| Crystal | Space group | Functional | Result |
|---|---|---|---|
| SiSe2 | P-4m2 | r2SCAN+rVV10 shifted to the HSE06 gap | n(0) 2.48; high-frequency dielectric constant 6.16; RI at 589 nm 2.64; optical anisotropy Δn in the long-wavelength limit 0.018; birefringence at a wavelength of 589 nm 0.069; direct absorption edge (α = 1 μm⁻¹) 2.36 eV |
| RaBi2O6 | P-31m, trigonal | r2SCAN shifted to the HSE06 gap | n(0) 2.00; high-frequency dielectric constant 3.99; RI at 589 nm 2.09; optical anisotropy Δn in the long-wavelength limit 0.052; birefringence at a wavelength of 589 nm 0.062; direct absorption edge (α = 1 μm⁻¹) 3.20 eV |
| CoMnV4O12 | P1, triclinic | r2SCAN+U shifted to the HSE06 gap | n(0) 2.16; high-frequency dielectric constant 4.66; RI at 589 nm 2.29; optical anisotropy Δn in the long-wavelength limit 0.164; birefringence at a wavelength of 589 nm 0.232; Abbe number 8.7 |
| Cs4(SH)2Se | I4/mmm, tetragonal | r2SCAN+rVV10 shifted to the HSE06 gap | n(0) 1.87; high-frequency dielectric constant 3.50; RI at 589 nm 1.95; optical anisotropy Δn in the long-wavelength limit 0.092; birefringence at a wavelength of 589 nm 0.115; Abbe number 12 |
| NaLi2TaSe4 | P-42m | r2SCAN+rVV10 shifted to the HSE06 gap | n(0) 1.95; high-frequency dielectric constant 3.78; RI at 589 nm 2.05; optical anisotropy Δn in the long-wavelength limit 0.036; birefringence at a wavelength of 589 nm 0.047; Abbe number 12 |
| pyrochlore Y2Mn2O7 | - | r2SCAN+U shifted to the HSE06 gap | n(0) 2.42; high-frequency dielectric constant 5.85; RI at 589 nm 2.61; direct absorption edge (α = 1 μm⁻¹) 2.69 eV; calculated absorption onset energy minus bandgap 0.05 eV; direct absorption edge (α = 10 μm⁻¹) 3.19 eV |
| Mn2WO5 | C2/c | r2SCAN+U shifted to the HSE06 gap | n(0) 2.30; high-frequency dielectric constant 5.28; RI at 589 nm 2.46; optical anisotropy Δn in the long-wavelength limit 0.181; birefringence at a wavelength of 589 nm 0.219; direct absorption edge (α = 1 μm⁻¹) 2.80 eV |
| Ba2MgBiAs | Cmc21, orthorhombic | r2SCAN+rVV10 shifted to the HSE06 gap | n(0) 3.09; high-frequency dielectric constant 9.53; RI at 589 nm 3.90; optical anisotropy Δn in the long-wavelength limit 0.067; birefringence at a wavelength of 589 nm 0.702; direct absorption edge (α = 1 μm⁻¹) 1.05 eV |
| TlCdVO4 | P21/m, monoclinic | r2SCAN+rVV10 shifted to the HSE06 gap | n(0) 2.08; high-frequency dielectric constant 4.34; RI at 589 nm 2.15; optical anisotropy Δn in the long-wavelength limit 0.092; birefringence at a wavelength of 589 nm 0.100; Abbe number 21 |
| Y2Zr2O5Se2 | I4/mmm, tetragonal | r2SCAN shifted to the HSE06 gap | n(0) 2.29; high-frequency dielectric constant 5.24; RI at 589 nm 2.39; optical anisotropy Δn in the long-wavelength limit 0.003; birefringence at a wavelength of 589 nm 0.004; direct absorption edge (α = 1 μm⁻¹) 3.30 eV |
| Ca2LaAgSe4 | P2/m, monoclinic | r2SCAN+rVV10 shifted to the HSE06 gap | n(0) 2.48; high-frequency dielectric constant 6.14; RI at 589 nm 2.66; optical anisotropy Δn in the long-wavelength limit 0.051; birefringence at a wavelength of 589 nm 0.058; direct absorption edge (α = 1 μm⁻¹) 2.90 eV |
| ordered Sn0.75Ge0.25Se | Pmn21, orthorhombic | r2SCAN+rVV10 shifted to the HSE06 gap | n(0) 5.45; high-frequency dielectric constant 29.7; RI at 589 nm 5.28; optical anisotropy Δn in the long-wavelength limit 0.592; birefringence at a wavelength of 589 nm 0.887; direct absorption edge (α = 1 μm⁻¹) 0.50 eV |
| BaSr2CdO4 | Cmcm, orthorhombic | r2SCAN shifted to the HSE06 gap | n(0) 1.92; high-frequency dielectric constant 3.67; RI at 589 nm 1.96; optical anisotropy Δn in the long-wavelength limit 0.037; birefringence at a wavelength of 589 nm 0.037; Abbe number 25 |
| Rb2Te2 | P-62m, hexagonal | r2SCAN+rVV10 shifted to the HSE06 gap | n(0) 2.08; high-frequency dielectric constant 4.31; RI at 589 nm 2.26; optical anisotropy Δn in the long-wavelength limit 0.617; birefringence at a wavelength of 589 nm 0.913; direct absorption edge (α = 1 μm⁻¹) 3.15 eV |
| spinel hafnium(IV) nitride | - | r2SCAN shifted to the HSE06 gap | n(0) 2.72; high-frequency dielectric constant 7.38; RI at 589 nm 2.97; direct absorption edge (α = 1 μm⁻¹) 2.43 eV; calculated absorption onset energy minus bandgap 0.50 eV; direct absorption edge (α = 10 μm⁻¹) 2.66 eV |
| Cs2LiBiF6 | Fm-3m, cubic | r2SCAN shifted to the HSE06 gap+SOC | n(0) 1.65; high-frequency dielectric constant 2.73; RI at 589 nm 1.68; Abbe number 40; direct absorption edge (α = 1 μm⁻¹) 5.52 eV; calculated absorption onset energy minus bandgap 0.55 eV |
| K4NaPu3O12 | Im-3m, cubic | r2SCAN shifted to the HSE06 gap | n(0) 2.09; high-frequency dielectric constant 4.36; RI at 589 nm 2.22; direct absorption edge (α = 1 μm⁻¹) 2.63 eV; calculated absorption onset energy minus bandgap 0.32 eV; direct absorption edge (α = 10 μm⁻¹) 3.03 eV |
| (NH4)2Zn(H2P2O7)2·2H2O | P-1 | r2SCAN+rVV10 shifted to the HSE06 gap | n(0) 1.54; high-frequency dielectric constant 2.36; RI at 589 nm 1.54; optical anisotropy Δn in the long-wavelength limit 0.044; birefringence at a wavelength of 589 nm 0.044; Abbe number 88 |
| Dy3BeCrS7 | P63, hexagonal | r2SCAN shifted to the HSE06 gap | n(0) 2.63; high-frequency dielectric constant 6.94; RI at 589 nm 2.95; optical anisotropy Δn in the long-wavelength limit 0.060; birefringence at a wavelength of 589 nm 0.183; direct absorption edge (α = 1 μm⁻¹) 2.14 eV |
| Ba4ZrV3O12 | C2, monoclinic | r2SCAN+U shifted to the HSE06 gap | n(0) 2.18; high-frequency dielectric constant 4.75; RI at 589 nm 2.29; optical anisotropy Δn in the long-wavelength limit 0.125; birefringence at a wavelength of 589 nm 0.189; direct absorption edge (α = 1 μm⁻¹) 2.58 eV |
| Ba3Ga2O6 | I4/mmm, tetragonal | r2SCAN shifted to the HSE06 gap | n(0) 1.99; high-frequency dielectric constant 3.95; RI at 589 nm 2.05; optical anisotropy Δn in the long-wavelength limit 0.058; birefringence at a wavelength of 589 nm 0.083; direct absorption edge (α = 1 μm⁻¹) 2.94 eV |
| Sb2TeSe2 | Pnma, orthorhombic | r2SCAN+rVV10 shifted to the HSE06 gap | n(0) 5.51; high-frequency dielectric constant 30.4; RI at 589 nm 3.69; optical anisotropy Δn in the long-wavelength limit 3.275; birefringence at a wavelength of 589 nm 1.585; direct absorption edge (α = 1 μm⁻¹) 0.55 eV |
| C15H15Br2Cu2N3O3 | P-1 | r2SCAN+rVV10 shifted to the HSE06 gap | n(0) 1.89; high-frequency dielectric constant 3.58; RI at 589 nm 2.06; optical anisotropy Δn in the long-wavelength limit 0.378; birefringence at a wavelength of 589 nm 0.620; direct absorption edge (α = 1 μm⁻¹) 2.30 eV |
| potassium calcium bromide (KCaBr3) | Pnma, orthorhombic | r2SCAN+rVV10 shifted to the HSE06 gap | n(0) 1.73; high-frequency dielectric constant 2.99; RI at 589 nm 1.76; optical anisotropy Δn in the long-wavelength limit 0.005; birefringence at a wavelength of 589 nm 0.005; Abbe number 35 |